| formula | case | theory | remark | result |
|---|---|---|---|---|
| amorphous In-Ga-Zn oxide (In:Ga:Zn = 10:1:1) | O atom (neighbours In at 2.05 Å (which has 5 O), In at 2.11 Å (5 O), In at 2.12 Å (6 O)), defect-free, quenched sample 7, 1 eV broadening, energy scale calibrated to ZnO's measured peak | r2SCAN with a full core hole | such values missed their lab check; a learned potential made the glass | onset energy of the oxygen K-edge NEXAFS spectrum at the 0.25 Mb level 530.75 eV; spectral centroid E_c of the oxygen K-edge absorption in the range 528 to 548 eV 538.23 eV; position of the 1st of 3 absorption peaks at the O K edge 533.8 eV; O K-edge absorption peak energy (2nd of 3 peaks) 539.1 eV; energy position of peak 3 of 3 in the O K-edge absorption spectrum 543.5 eV |
| Sb/N co-substituted rutile TiO2 (1 Ti-site Sb and 1 O-site N per 16 f.u.) | lowest-energy configuration found, relaxed to zero stress, space group Cm, parent rutile axes with a ≤ b | PBEsol | not checked against measurements | cell parameter a 4.604 Å; cell length b 4.604 Å; lattice parameter c 2.960 Å; V/f.u. 31.38 Å^3; maximum absolute deviation of the lattice angles α, β, γ from 90° 0.2 ° |
| one Pt adatom on freestanding perfect 1H-WSe2 monolayer with the in-plane lattice expanded by 2% biaxially | - | HSE06+rVV10 on r2SCAN+rVV10 geometries | the same calculation in r2SCAN+rVV10 missed its lab check; the top is a crossing of two electronic states | transition-state energy relative to the isolated atom, for passage through the sheet -0.93 eV |
| monoclinic Ga2O3 | Si_Ga–Ti_Ga pair, charge +1, spin 1/2, on the Ga site with 4 O at a mean 1.84 Å and the Ga site with 6 O at a mean 2.00 Å, about Cs symmetry, nucleus: Ga with 6 O at 1.93 to 2.08 Å, 3.07 Å from the atom with the most spin, mean of 2 alike | PBEsol on HSE06 geometries | the isotropic part lacks core polarization | isotropic hf interaction constant a of ⁶⁹Ga 303 MHz; dipolar hyperfine coupling T(⁶⁹Ga) (A∥ = A_iso + 2T) 1.12 MHz |